According to ωB97M-V/SMD//B3LYP-D4, the first transition state in the aqueous cleavage of the Si-F bond of Si(OH)3-F by water (6 further explicit waters, in pure water, associative path; at this point: Si-O forms) has a WBI of the Si–F bond to the leaving group of 0.55, an IAO net charge q(Si) of the central atom of 1.95 e, an IAO charge q(F) of the leaving atom of -0.63 e and a Wiberg bond index of the forming Si–O bond of 0.25.